At the r2SCAN level, Sc<sub>5</sub>ZrZn<sub>4</sub> in #123 (remark: metallic, and in good metals electrons carry most of the heat) shows an electronic thermal conductivity by Wiedemann Franz at 300 K of 13 W/(m K), a bulk over shear modulus of 1.63, a longitudinal sound speed of 5.45 km/s, a transverse sound speed of 3.17 km/s, a mean sound speed of 3.51 km/s, a Debye temperature of 388 K and a minimum lattice thermal conductivity of 0.90 W/(m K).
At the r2SCAN level, Y9Mg4Ru in P63/mmc shows a nearest neighbours (Y–Ru) of 2.79 Å, a nearest neighbours (Mg–Mg) of 3.04 Å and a nearest neighbours (Y–Mg) of 3.30 Å.
At the r2SCAN+rVV10 level, K<sub>3</sub>ErBi<sub>2</sub>S<sub>6</sub> in #12 shows a volume of 26.2 Å³/atom.
At the r2SCAN+rVV10 level, CaAc<sub>2</sub>InN in #123 shows a quadrupole coupling size (N) of 0.985 MHz and a highest NQR line (N) of 0.738 MHz.
At the r2SCAN level, Pd<sub>8</sub>Sn<sub>2</sub>Bi in #12 shows a mean Bader basin volume (Pd) of 17.0 Å³, a mean Bader basin volume (Sn) of 15.7 Å³ and a mean Bader basin volume (Bi) of 19.9 Å³.
According to r2SCAN, FeAl<sub>5</sub> in #51 has a volume of 15.1 Å³/atom.
According to r2SCAN, AgC<sub>2</sub>N<sub>5</sub> in #14 has a volume of 12.9 Å³/atom.
According to r2SCAN, ZnTiO<sub>3</sub> in #2 has a bulk over shear modulus of 2.47, a longitudinal sound speed of 5.14 km/s, a transverse sound speed of 2.63 km/s, a mean sound speed of 2.95 km/s, a Debye temperature of 363 K and a minimum lattice thermal conductivity of 0.99 W/(m K).
According to r2SCAN, In5Sn6 in C2/m has an interband ε2 (0.5 eV) of 153, an interband ε2 (0.75 eV) of 121, an interband ε2 (1 eV) of 82, an interband ε2 (1.25 eV) of 67, an interband ε2 (1.5 eV) of 49 and an interband ε2 (2 eV) of 28.
According to r2SCAN, Na<sub>3</sub>Sr<sub>2</sub>RuO<sub>6</sub> in #12 has a quadrupole coupling size (Ru) of 16.1 MHz and a highest NQR line (Ru) of 4.50 MHz.
At the r2SCAN level, Li<sub>8</sub>Hg<sub>3</sub> in #166 shows a resistivity times mean free path along worst axis of 16.1 ×10⁻¹⁶ Ω m².
At the r2SCAN level, La2Pt3Zn2 in Cmcm shows an elastic constant (C44) of 15.0 GPa, an elastic constant (C55) of 49.2 GPa and an elastic constant (C66) of 7.2 GPa.
According to r2SCAN+rVV10, ordered Rb<sub>2</sub>Te<sub>0.8</sub>S<sub>0.2</sub> in #87 has an electrons per atom (filled shells, S 3p) of 5.4 and a band centre from the valence band top (filled shells, S 3p) of -0.28 eV.
According to r2SCAN, Y<sub>2</sub>RhIr<sub>3</sub>Ge<sub>4</sub> in #115 has a mean Bader charge (Y) of 1.83 e, a mean Bader charge (Rh) of -0.61 e, a mean Bader charge (Ir) of -1.35 e and a mean Bader charge (Ge) of 0.25 e.
At the r2SCAN+rVV10 level, Ga<sub>2</sub>ZrI<sub>4</sub>Br<sub>2</sub> in #12 shows an energy above hull of 77 meV/atom, a cohesive energy of 3.14 eV/atom, a density of 4.48 g/cm³ and a formation energy with spin-orbit coupling of -0.813 eV/atom.
According to r2SCAN+SOC, HfSnGe<sub>2</sub>O<sub>7</sub> in #5 has a valence spin splitting of 2 meV, a conduction spin splitting of 18 meV and a conduction spin splitting coefficient α of 0.12 eV Å.